Task: estimate the binary-encounter-Bethe (BEB) theory on G0W0 levels//ωB97X-D3(BJ) result for gaseous CH2SH (name: sulfanylmethyl radical) (remark: not checked against measurements).
Answer: total electron ionization cross section at 8 eV 0.0344 Å², total electron ionization cross section at 10 eV 0.299 Å², total electron ionization cross section at 12 eV 0.633 Å², total electron ionization cross section at 15 eV 1.52 Å², total electron ionization cross section at 20 eV 3.16 Å² and total electron ionization cross section at 30 eV 5.42 Å²